Calculated properties

intermetallic Ni₄Cu (space group I4/mmm) was studied in r2SCAN, where its incompressibility equals 205 GPa.